DFT results

1. Zn4ZrSb2As2 (P4/mmm): GGA-PBEsol unit-cell edge length a 3.936 Å, length of lattice vector c 12.66 Å
2. (10-10) Zn3Si2GeN6 surface (P31m), slab thickness = 9.4 Å: PET-MAD-S 1.6+D3(BJ) (machine-learned potential) γ_surf 1.57 J/m^2
3. Ta2VC3 (Immm): PET-OMAD-S (machine-learned potential) formation energy per atom -0.60 eV atom⁻¹
4. (11-20) ordered Cd0.5Zn0.5Se0.5Te0.5 surface (R3m), slab thickness = 15.3 Å: Stillinger-Weber (force field) γ_surf 0.75 J/m^2
5. InGaAl4N6 (P3m1), C(N) defect (site 4 of 6), 1 of 18 replaced: DFT-LDA (remark: doubtful) total spin magnetic moment of the cell 0.119 μ_B, highest spin magnetic moment among all atomic sites 0.057 μ_B
6. BiSbTe3 (P2/m): DFT-LDA (remark: doubtful: it includes the strain energy of another functional's geometry) formation energy per atom -0.17 eV atom⁻¹
7. CuZr2Sb3 (P-4m2): SCAN density of states within about 0.4 eV of the Fermi energy 0.532 states/eV per atom
8. L10 NiFe (P4/mmm): RPBE density of states within about 0.4 eV of the Fermi energy 0.693 states/eV per atom, spin polarisation near the Fermi level -39.53 %, highest spin magnetic moment among all atomic sites 2.575 μ_B [observed: Fe0.5Ni0.5 (alloy, Fm-3m): ordered moment = 2.54 μB (single crystal, for Fe, 300 K, disordered, neutron scattering)]
9. (100) bronze-phase TiO2 surface, slab thickness = 11.7 Å: DFT-LDA electron affinity (EA) 5.06 eV [observed: TiO2 (phase not stated): electron affinity = 4.2 eV (approximate, solar cell photoanode)]
10. ordered Hf1.5Zr0.5Ga (Fmm2): PET-OMAD-S (machine-learned potential) V/N 19.3 Å³ per atom
11. VIr3 (Pm-3m), (111) surface, 8.8 Å film: rev-vdW-DF2 density of states within about 0.2 eV of the Fermi energy 0.962 states/eV per atom
12. NaLaCd4P4 (P2/m), (100) surface, 21.0 Å film: GGA-PBEsol γ_surf 0.54 J/m^2
13. Au2InGa2 (P63/mmc), (0001) surface, 12.8 Å film: GGA-PBEsol computed electronic band gap 0.00 eV
14. (100) Ga2AlNAs2 surface (I-4m2), slab thickness = 3.8 Å: GGA-PBE electron affinity (EA) 4.43 eV
15. WN (P63/mmc): r²SCAN+SOC density of states within about 0.4 eV of the Fermi energy 0.313 states/eV per atom
16. (100) TaRuN surface (P4/nmm), slab thickness = 7.6 Å: r²SCAN density of states within about 0.2 eV of the Fermi energy 0.475 states/eV per atom